Calculated properties

(Lu, Ta) co-doped anatase TiO<sub>2</sub> (1 Lu_Ti + 1 Ta_Ti in 16 f.u.), unstressed, most stable arrangement identified, Pm space group by DD-PBE0 on r2SCAN+rVV10 geometries (remark: not checked against measurements; 4f levels left out) → theoretical VBM–CBM gap 3.6 eV
monoclinic (P21/c) Hf0.5Zr0.5O2 with Se on 6.25% of the anion sites, stress-free, one quasi-random Hf16Zr16O60Se4 cell by HSE06 hybrid DFT (remark: not checked against measurements) → theoretical VBM–CBM gap (counting any defect levels) 2.8 eV
lutetium-doped Hf<sub>0.5</sub>Zr<sub>0.5</sub>O<sub>2</sub>, monoclinic P21/c polymorph, 6.25% cation-site substitution, 1.56% of O sites vacant as compensation, Hf<sub>15</sub>Zr<sub>15</sub>Lu<sub>2</sub>O<sub>63</sub> SQS supercell, one configuration, matched to the polar phase's (001) plane at 0% biaxial strain, own lowest-energy orientation by r2SCAN meta-GGA (remark: not checked against measurements) → theoretical VBM–CBM gap (counting any defect levels) 3.9 eV
Ca-Mo co-doped Pbcn HfO<sub>2</sub> (3.12 cat.% Ca, 3.12 cat.% Mo), no applied stress, one SQS realization with cell contents Hf<sub>30</sub>CaMoO<sub>64</sub> by HSE06 on r2SCAN+rVV10 geometries (remark: not checked against measurements) → theoretical VBM–CBM gap (counting any defect levels) 3.6 eV
wurtzite AlN co-doped with Mg (37.5% of cation sites) and W (12.5% of cation sites), no applied stress, one SQS realization with cell contents Al<sub>24</sub>Mg<sub>18</sub>W<sub>6</sub>N<sub>48</sub> by HSE06 on r2SCAN+rVV10 geometries (remark: this method missed its lab check) → theoretical VBM–CBM gap (counting any defect levels) 0.9 eV
tetragonal (P42/nmc) ZrO<sub>2</sub>:Y,H with Y at a cation-site fraction of 6.25% and H at an anion-site fraction of 3.12%, no applied stress, one SQS realization with cell contents Zr<sub>30</sub>Y<sub>2</sub>O<sub>62</sub>H<sub>2</sub> by DFT-LDA (remark: not checked against measurements) → theoretical VBM–CBM gap (counting any defect levels) 3.7 eV
La,Sc-codoped t-ZrO<sub>2</sub> (P42/nmc) with 6.25% La and 6.25% Sc on the cation sublattice and 3.12% of O sites vacant for charge compensation, no applied stress, one SQS realization with cell contents Zr<sub>28</sub>La<sub>2</sub>Sc<sub>2</sub>O<sub>62</sub> by HSE06 hybrid DFT (remark: not checked against measurements; the tetragonal cell is distorted, and is tetragonal only on average) → theoretical VBM–CBM gap (counting any defect levels) 5.5 eV
h-BN-like Al<sub>0.67</sub>Sc<sub>0.33</sub>N with 16.7% Y substitution on the cation sublattice, layers constrained to be planar, epitaxial constraint: wurtzite-phase (0001), biaxial strain -1%, single quasirandom configuration, Al<sub>24</sub>Sc<sub>16</sub>Y<sub>8</sub>N<sub>48</sub> by HSE06 on r2SCAN+rVV10 geometries (remark: this method missed its lab check) → theoretical VBM–CBM gap (counting any defect levels) 2.0 eV
Pca2₁ Hf<sub>0.5</sub>Zr<sub>0.5</sub>O<sub>2</sub> with 3.12% La on cation sites and 1.56% H on anion sites, zero stress, one Zr<sub>16</sub>Hf<sub>15</sub>LaO<sub>63</sub>H SQS supercell, best unconstrained minimum-energy path found for switching 32 f.u. by HSE06 on r2SCAN+rVV10 geometries → theoretical VBM–CBM gap (at the transition state) 5.5 eV
Pca2₁ Hf<sub>0.5</sub>Zr<sub>0.5</sub>O<sub>2</sub> with 6.25% La on cation sites and 3.12% H on anion sites, no applied stress, one SQS realization with cell contents Hf<sub>15</sub>Zr<sub>15</sub>La<sub>2</sub>O<sub>62</sub>H<sub>2</sub> by HSE06 on r2SCAN+rVV10 geometries (remark: not checked against measurements) → theoretical VBM–CBM gap (counting any defect levels) 5.5 eV
wurtzite ZnS with Mg on 50% of the cation sites, stress-free, one quasi-random Zn24Mg24S48 cell, lowest unconstrained path found for polarization reversal in 48 formula units by HSE06 on r2SCAN+rVV10 geometries → theoretical VBM–CBM gap (at the transition state) 3.7 eV
an antiparallel bilayer of GaSe-type AlSe on ZrS2 in AbC BaaB stacking, sites lettered from the bottom, anions in capitals, strained to a common lattice by DFT-LDA (remark: not checked against measurements) → theoretical VBM–CBM gap 0.6 eV
Si-doped layered hexagonal AlN with charge-compensating cation vacancies (Si on 6.25%, vacancies on 2.08% of cation sites), layers held flat, epitaxial constraint: wurtzite-phase (0001), biaxial strain +3%, single quasirandom configuration, Al<sub>44</sub>Si<sub>3</sub>N<sub>48</sub> by r2SCAN+rVV10 (remark: the same calculation in HSE06 missed its lab check) → theoretical VBM–CBM gap (counting any defect levels) 3.8 eV
1L-NbOI<sub>2</sub> (NbOI<sub>2</sub>-type), uniaxially strained by +4% along the halide-bridged axis, chain direction fixed, relaxation started from a polar structure by DFT-LDA (remark: not checked against measurements; it has no polar well) → theoretical VBM–CBM gap 0.5 eV
monolayer AlInS<sub>2</sub>Se in the α-In<sub>2</sub>Se<sub>3</sub> structure (bottom to top: S-Al-Se-In-S), reversed form, fourfold metal above, in the cell of the polar form with fourfold metal below by HSE06 on r2SCAN+rVV10 geometries (remark: not checked against measurements) → theoretical VBM–CBM gap 2.2 eV
zinc-blende-type ZnS alloyed with Cd at a cation fraction of 16.7%, no applied stress, one SQS realization with cell contents Zn<sub>40</sub>Cd<sub>8</sub>S<sub>48</sub> by HSE06 on r2SCAN+rVV10 geometries (remark: this method missed its lab check) → theoretical VBM–CBM gap (counting any defect levels) 3.1 eV
wurtzite AlN co-doped with Li (12.5% of cation sites) and P (12.5% of cation sites), no applied stress, one SQS realization with cell contents Al<sub>36</sub>Li<sub>6</sub>P<sub>6</sub>N<sub>48</sub> by HSE06 on r2SCAN+rVV10 geometries (remark: this method missed its lab check) → theoretical VBM–CBM gap (counting any defect levels) 1.8 eV
Ca-substituted Ruddlesden-Popper Sr<sub>4</sub>Ti<sub>3</sub>O<sub>10</sub> (1 Ca on Sr sites per 2 f.u.), stress-free P1 structure by HSE06 on r2SCAN+rVV10 geometries (remark: not checked against measurements) → theoretical VBM–CBM gap 3.4 eV
Pca2₁ ZrO<sub>2</sub> with 6.25% Sn on the cation sites, (001)-oriented film at -2% biaxial strain, single Zr<sub>30</sub>Sn<sub>2</sub>O<sub>64</sub> special quasirandom structure, lowest unconstrained polarization-switching path found for 32 formula units by HSE06 on r2SCAN+rVV10 geometries → theoretical VBM–CBM gap (at the transition state) 5.5 eV
polar orthorhombic (Pca21) ZrO2 with Ga on 6.25% of the cation sites and compensating vacancies on 1.56% of the O sites, (001) film at 0% biaxial strain, one quasi-random Zr30Ga2O63 cell, lowest unconstrained path found for polarization reversal in 32 formula units by HSE06 on r2SCAN+rVV10 geometries → theoretical VBM–CBM gap (at the transition state) 5.1 eV
Y,W-codoped polar orthorhombic ZrO<sub>2</sub> (Pca2₁) with 6.25% Y and 3.12% W on the cation sites, zero stress, one Zr<sub>29</sub>Y<sub>2</sub>WO<sub>64</sub> SQS supercell, best unconstrained minimum-energy path found for switching 32 f.u. by HSE06 on r2SCAN+rVV10 geometries → theoretical VBM–CBM gap (at the transition state) 4.4 eV
Ca-Ge co-doped h-BN-like GaN (12.5% Ca, 12.5% Ge of cation sites), constrained to be planar, no applied stress, one SQS realization with cell contents Ga<sub>36</sub>Ca<sub>6</sub>Ge<sub>6</sub>N<sub>48</sub> by r2SCAN+rVV10 (remark: the same calculation in HSE06 missed its lab check) → theoretical VBM–CBM gap (counting any defect levels) 1.3 eV
B1-phase ZnO with Si occupying 4.17% of the cation sites and 4.17% of the cation sites vacant for charge compensation, no applied stress, one SQS realization with cell contents Zn<sub>44</sub>Si<sub>2</sub>O<sub>48</sub> by HSE06 on r2SCAN+rVV10 geometries (remark: this method missed its lab check) → theoretical VBM–CBM gap (counting any defect levels) 3.0 eV
Pca2₁ ZrO<sub>2</sub> with 6.25% Eu on cation sites, compensated by vacancies on 1.56% of O sites, no applied stress, one SQS realization with cell contents Zr<sub>30</sub>Eu<sub>2</sub>O<sub>63</sub> by r2SCAN+rVV10 (remark: not checked against measurements; 4f levels left out) → theoretical VBM–CBM gap (counting any defect levels) 4.0 eV